When monoclinic K2GeOS2 (C2/m) is calculated with DFT-r2SCAN, the formation energy is -1.40 eV per atom. When the (10-12) facet of trigonal Ba3NiSb2O9 (P-3m1) is calculated with DFT-r2SCAN, the ionization potential is 5.32 eV. We ran DFT-HSE06 on cubic Rb2NaScF6 (Fm-3m) and found that its calculated band gap is 9.38 eV. We ran r²SCAN, calibrated on SnIrTe (P21/c) (element: Sn) and found that its isomer shift of ¹¹⁹Sn is 2.02 mm/s. We ran AFQMC on cohesion (against r²SCAN+rVV10) on Tl2TeBr4 (I4/mmm) and found that its correction by AFQMC to the cohesive energy is -0.03 eV per atom. When monoclinic Na8As2Se (C2/m) is calculated with diffusion Monte Carlo on cohesion (with LDA's fixed nodes), the cohesive energy by diffusion Monte Carlo is 2.27 eV per atom. When the (101) facet of tetragonal beta-Bi2O3 is calculated with r²SCAN+rVV10, the ionization potential is 4.98 eV. When orthorhombic YCr2B6 (Immm) is calculated with DFT-r2SCAN, the density is 5.17 g/cm³, the energy above competing phases is 33 meV/atom, the cohesive energy is 5.91 eV/atom and the states at Fermi level is 0.33 per eV per atom.